{"compound": "Ba3TiO5", "space_group": "I4/mcm", "system": "neutral Ba vacancy (10-fold site), 36-atom cell", "method": "LDA+U", "net spin moment of the cell [μB]": 2, "largest spin moment on one atom [μB]": 0.430}
{"compound": "Sn2PtS3Se3", "system": "neutral S-on-Sn antisite (next to 3 S and 3 Se) in a sheet, 27-atom cell", "method": "PBE", "height between the outermost atoms [Å]": 3.212, "mean outward shift of the defect site's first shell of neighbours [Å]": -0.087, "largest shift of a host atom [Å]": 0.180}
{"compound": "Ta2NbPC2", "space_group": "Pm", "method": "PBEsol", "volume [Å³/atom]": 13.6}
{"compound": "Pt2Si", "space_group": "P31m", "system": "Ag atom occupying a Pt lattice site (AgPt) (11-fold site), 1 in 18", "method": "r²SCAN", "density of states within about 0.4 eV of the Fermi level [states/eV per atom]": 0.129}
{"compound": "TlSe-type TlInS2", "system": "(1 0 0) slab, 15.5 Å film", "method": "r2SCAN+rVV10", "surface energy [J/m2]": 0.35}
{"compound": "InGaZnO4", "space_group": "R3m", "system": "(11-20) slab, 5.0 Å film", "method": "SevenNet-l3i5 (machine-learned potential)", "remark": "doubtful: the cell's symmetry or starting geometry may have kept it from a lower structure", "surface energy [J/m2]": 1.06}
{"compound": "R8 Si", "system": "neutral H interstitial (H_i), 32-atom cell", "method": "r²SCAN", "remark": "doubtful", "net spin moment of the cell [μB]": 0.120, "largest spin moment on one atom [μB]": 0.006}
{"compound": "LiGaSe2", "space_group": "R3m", "system": "(11-20) slab, 4.1 Å film", "method": "MS2", "remark": "doubtful: it includes the strain energy of another functional's geometry", "surface energy [J/m2]": 0.23}